According to r²SCAN, stishovite (SiO2) in P42/mnm has a shear modulus G of 226 GPa and an E-modulus of 546 GPa. Experiment gives SiO2 (P42/mnm) a shear modulus of 220 GPa (stishovite (rutile structure), 298 K, isotropic average) and a Young's modulus of 536.2 GPa (stishovite). At the r2SCAN+U level, HfVO4 in #12 shows a shear modulus G of 53 GPa and an E-modulus of 143 GPa. According to r²SCAN, TiMnPt2 in #123 has a shear modulus G of 97 GPa and an E-modulus of 248 GPa. At the r²SCAN level, CsCOF3 in P21/c shows a shear modulus G of 5 GPa and an E-modulus of 12 GPa. According to r²SCAN, Cr3Si-type Mo3Os has a shear modulus G of 129 GPa and an E-modulus of 340 GPa. According to r²SCAN, Y5GeSe4 in I4/m has a shear modulus G of 47 GPa and an E-modulus of 117 GPa. According to r²SCAN, defect chalcopyrite CdGa2Te4 in I-4 has a shear modulus G of 17.6 GPa and an E-modulus of 44.3 GPa. At the r2SCAN+rVV10 level, RbSn3As3 in #62 shows a shear modulus G of 17 GPa and an E-modulus of 42 GPa. According to r²SCAN, β-Bi2O3 has a shear modulus G of 30 GPa and an E-modulus of 70 GPa. Experimentally, Bi2O3 (β (tetragonal)) has a Young's modulus of 90 GPa (490 nm film on fused quartz, (021) oriented, nanoindentation). According to r2SCAN+rVV10, AsTe in Fm-3m has a shear modulus G of 23 GPa and an E-modulus of 62 GPa. According to r²SCAN, FeAl3Si2 in #60 has a shear modulus G of 89 GPa and an E-modulus of 216 GPa. At the r2SCAN+rVV10 level, Ag3SiTe4 in I-42m shows a shear modulus G of 9 GPa and an E-modulus of 25 GPa.